We ran r2SCAN+rVV10 on a dilute Pd solute in Cu2HgSnTe4 in I-42m (remark: it replaces Hg; with a chemical potential of -0.25 eV for the replaced atom) and found that its solution energy E_sol (elemental solute reference) is 0.10 eV.